DFT results

| crystal | space group | system | functional | remark | result | expt. |
|---|---|---|---|---|---|---|
| cubic BN | - | O$_\text{N}$, net spin 0 μB at charge +1 and 1 μB at charge 0 | HISS | one charge is never the lowest (negative U); this method missed its lab check | (0/+) defect level above the top of the valence band 6.06 eV; (0/+) defect level below the bottom of the conduction band 0.59 eV | BN (hexagonal, P63/mmc): defect level below the conduction band = 0.56 eV (for O, donor, O on N site, temperature-dependent resistivity) |
| phosphorus at a Σ5 (001) twist grain boundary in face-centered cubic rhodium | - | 1.38 solute atoms per nm² | RPBE | the same calculation in r2SCAN missed its lab check | strongest-binding-site segregation energy, relative to the most stable site in bulk Rh (negative if bound) -1.29 eV | - |
| 4H-SiC(0001), with one H on each top Si atom, after adsorbing 24.4 O per nm² | - | removal of one surface atom as SiH(g), 0.98 nm² cell | RPBE//r²SCAN+rVV10 | not checked against measurements; a rebuilt layer, which a real surface needn't reach; an upper bound; on the hexagonally stacked one of this polytype's two terraces | E$_{rem}$, lowest value among the sites found, any ligands sourced from the surface 9.62 eV | - |
| pristine β-Si$_{3}$N$_{4}$(0001) | - | gain peak (mostly the C-H stretch of CH3 bonded to N) in the infrared difference spectrum (after less before, reacting groups only, field normal to the surface, 20 cm-1 line width) of the step Hf(NEtMe)4 → Hf(NEtMe)3* + NEtMe*, 1.5 nm² cell | r²SCAN+rVV10 | not checked against measurements; the product may have lower forms | increase in infrared intensity per cell (equivalent single line of the same height) 17 km/mol | - |
| the aqueous cleavage of the Si-N bond of Si(OH)3-N(SiH3)2 (a cluster model of silicon nitride) by water (helped by NH3) | - | 3 further explicit waters, etchant at 1 mol/L, associative path | ωB97M-V/C-PCM//B3LYP-D4 | this method missed its lab check | free energy of the pre-reaction complex with respect to the isolated reactants at 25 °C 18.0 kJ mol⁻¹; ΔG at 25 °C from the separated reactants to the first transition state (Si–O bond formation with hydrogen transfer) 62.5 kJ mol⁻¹; ΔG(separated reactants → intermediate adduct) at 25 °C 48.0 kJ mol⁻¹; ΔG$_{TS2}$ (Si-N breaking + H transfer, T = 25 °C, relative to the free reactants) 80.0 kJ mol⁻¹; relative Gibbs energy of the post-reaction complex (25 °C, separated reactants as zero) 11.3 kJ mol⁻¹ | - |
| P4mm PbTiO$_{3}$(001) ferroelectric capacitor with RuO$_{2}$-terminated SrRuO$_{3}$(001) top and bottom electrodes in short circuit | - | 25 cation planes thick, ending in PbO, cubic perovskite SrRuO3 strained to fit the film, abrupt single-domain model | r²SCAN+rVV10 | not checked against measurements | out-of-plane strain at the film center relative to bulk with the same in-plane lattice parameters -1.8 %; bulk value of the average out-of-plane cation–anion polar shift 0.41 Å | - |
| the gas-phase reaction CoCp(C4H6) → CoCp + butadiene | - | C4H6: butadiene | a collision-limit estimate on CCSD(T)//PBE0-D3(BJ) | not checked against measurements; a large T1 diagnostic; the program warned about an electronic state | log10 of the upper limit to the high-pressure-limit rate constant (s⁻¹) at 200 °C -15.4; log10 of the upper limit to the high-pressure-limit rate constant (s⁻¹) at 300 °C -9.2; log10 of the upper limit to the high-pressure-limit rate constant (s⁻¹) at 400 °C -4.9 | - |
| amorphous InGaZnO4 of low density (5.24 g/cm³) | - | O atom (bonded to 1 In, 1 Ga and 1 Zn; 2.64 Å from the defect) at interstitial H (charge -1; as a hydroxyl; nearest metals Ga at 2.4 Å, Zn at 2.8 Å, In at 2.9 Å, Ga at 3.0 Å and Ga at 3.2 Å) | DFT-r2SCAN | not checked against measurements; a learned potential made the glass; it may ionize in a larger cell; metals trap two of the electrons, and in HSE06 such forms are almost never as stable as charge +1; includes a lasting rearrangement of the glass; without the cell's charged background, about 0.2 eV higher per unit of positive charge; with the core hole its sign may differ | initial-state contribution to the O 1s binding energy shift from the average over O atoms in the defect-free film -0.62 eV; ΔE$_{B}$(O 1s, initial state) with respect to the same site in the defect-free cell -0.05 eV | - |
| gas-phase ligand exchange Ni(CH2CHCH2)Cp + Al(CH3)2Cl → NiCpCl + Al(CH2CHCH2)(CH3)2 | - | - | CCSD(T)//ωB97X-D3(BJ) | not checked against measurements; a large T1 diagnostic | enthalpy of reaction at 298 K 144.3 kJ mol⁻¹ | - |
| 2H-MoSe$_{2}$ | - | La$_\text{Mo}$ | G₀W₀@r²SCAN + r²SCAN+rVV10 relaxation energies | less sure for a partly filled d or f shell; a charge may not be stable; not converged with the cell's size; not checked against measurements | (3−/2−) defect level above the top of the valence band 1.19 eV | - |
| antiparallel bilayer of MoS2 in AbA CbC stacking | - | sites lettered from the bottom, anions in capitals | HSE06 on r²SCAN+rVV10 geometries | not checked against measurements | energy of the valence band top at the Gamma point measured from the vacuum level above -5.986 eV; layer 1 character of the valence-band maximum (bottom layer = 1) 50 %; layer 2 character of the valence-band maximum (bottom layer = 1) 50 %; E$_{CBM}$ at K w.r.t. the vacuum above the top surface -4.222 eV; fraction of the CBM state localized on layer 1 from the bottom 50 %; fraction of the CBM state localized on layer 2 from the bottom 50 % | - |
| Ca-Si co-doped wurtzite AlN with 8.33% Ca and 8.33% Si on the cation sites | - | (0001) film at +1% biaxial strain, one quasi-random Al40Ca4Si4N48 cell, single domain | DFT-r2SCAN | not checked against measurements | e33 1.66 C/m²; e31 -0.46 C/m²; e15 -0.28 C/m²; effective e$_{31}$ of a clamped film -1.04 C/m² | - |
| bare Ru(0001) | - | N atom (in C8H20N2Si; bonded to 2 C and Si, and to Ru of the surface) of reacted SiH2(NEt2)2 (split into C8H20N2Si (on Ru) and 2 × H (on Ru)), coverage 0.63 per nm² | r²SCAN ΔSCF on r²SCAN+rVV10 geometries | its lab check passed, but had no case like this; other products may be lower | binding energy of the N 1s photoemission line (zero at the Fermi level, calibrated using one measured line) 398.80 eV | - |
| gas-phase reaction [Cd(NMe2)2]2 → 2 Cd(NMe2)2 | - | - | r²SCAN-D4//PBE0-D3(BJ) | not checked against measurements | dissociation enthalpy at 298 K 128.4 kJ mol⁻¹ | - |
| m-HfO$_{2}$ ($\bar{1}$01) slab in vacuum (P21/c, 16 cation layers) | - | bare | r²SCAN+rVV10 | not checked against measurements; the k-mesh can miss a band edge | ionisation energy (mean of both faces) 6.89 eV; average electron affinity (EA) of the top and bottom surfaces 2.40 eV; calculated band gap (counting any surface states) 4.49 eV | - |
| cubic Y2O3 | Ia-3 | interstitial Ge, in the lowest form on its migration path | DFT-HSE06 | not checked against measurements | relaxation volume of the defect with charge +4, electron chemical potential at the VBM 23.3 Å3; ΔV$_{rel}$ (q = +4, E$_{F}$ = E$_{C}$) 41.9 Å3 | - |
| bis(N,N'-diisopropylacetamidinato)cobalt adsorbed on α-cristobalite SiO2(101) with 4.9 single silanols per nm² | - | coverage 0.61 per nm², intact | r²SCAN+rVV10 | this method missed its lab check | energy of adsorption, negative when adsorption is favorable -1.23 eV | - |
| the reaction SiHN(C(CH3)(NCH3))(CH3)* → SiN(C(CH3)(NCH3))(CH3)* + H* on Cu(111) | - | - | rev-vdW-DF2 | - | stretched Si-H bond length in the TS geometry (bond breaking) 1.90 Å; magnitude of the TS imaginary frequency with the slab atoms held fixed 343 cm⁻¹; Bader charge on the adsorbate in the transition state (net) 0.06 e; ΔE$_{ZPE}$‡ for the forward reaction -0.07 eV | - |
| AlN(10$\bar{1}$0) passivated with one NH$_{2}$ group on every outermost Al and one H atom on every outermost N | - | band of the Al-N stretch of NH2 bonded to Al (mixed with the motion of the slab's own bonds; 2 modes per cell) at the reacting site before the step N-H* + Hf(NEtMe)4 → N-Hf(NEtMe)3* + HNEtMe, 0.9 nm² cell | r²SCAN+rVV10 | - | mean length of the bonds involved in the stretch 1.829 Å; k$_{∥}$ (Cartesian, interatomic, along the bond) 15.4 eV/Å²; fraction of the band's vibrational character from the assigned motion 71 % | - |
| free-standing α-Al$_{2}$O$_{3}$(01$\bar{1}$2) slab (corundum, R$\bar{3}$c) with 8 cation layers | - | indexed on a 4.8 × 4.8 × 13.0 Å cell, with 1 HCl taken up on each face per 24 Å² cell | r²SCAN on r²SCAN+rVV10 geometries | not checked against measurements; sensitive to the arrangement of H | magnitude of the vacuum-level step across the film 0.00 eV | - |
| non-crystalline SiOₓ of composition x = 1.75 (Si$_{40}$O$_{70}$ cell) | - | reaction Si-O + HF → Si-F + H-O of one molecule with one Si-O bond, at one 1.63 Å bond picked as typical, with the attacked Si bonded to 3 O and 1 Si, and the leaving O to 2 Si at an angle of 147° to the bond | r²SCAN+rVV10 | the glass is a bond-switching model; the attacked bond doesn't fully break | calculated E$_{LUMO}$ − E$_{HOMO}$ at Γ for the TS cell 4.76 eV; calculated Γ-point electronic gap of the cell in the reaction's final state 4.67 eV | - |
| the reaction MoH2(EtCp)2(g) + 2 NH3(g) → Mo(s) + 6 C2H4(g) + 2 HCN(g) | - | - | ωB97M-V with measured sublimation enthalpies | this method missed its lab check | enthalpy of reaction at 298 K 5.29 eV | - |
| monoclinic O$_{2}$Zr | P2$_{1}$/c | C$_\text{O}$–V$_\text{O}$ complex, charge +1, spin 1/2, on the O site with 4 Zr at a mean 2.21 Å and the O site with 3 Zr at a mean 2.09 Å, about C1 symmetry, nucleus: O with 4 Zr at 2.14 to 2.34 Å, 2.67 Å from the atom with the most spin | DFT-HSE06 | this charge is never the stable one | ¹⁷O principal hyperfine coupling constant (smallest in magnitude) -17.1 MHz; ¹⁷O A-tensor eigenvalue of intermediate magnitude -17.4 MHz; principal component of A(¹⁷O) with the largest absolute value -46.7 MHz; core-polarisation term of the isotropic ¹⁷O HFCC 7.88 MHz | - |
| 1T-NiTe2 | P-3m1 | r2SCAN structure | LAK + Boltzmann transport with a constant mean free path | the same calculation in r2SCAN missed its lab check; without dispersion, so weakly bound layers or chains may lie too far apart | Hall carrier concentration n$_{H}$ at 295 K (from the magnitude of the mean R$_{H}$) 1.85 ×10²² cm⁻³; Hall mobility per nanometre of carrier mean free path (T = 295 K) 2.16 cm² V⁻¹ s⁻¹ | - |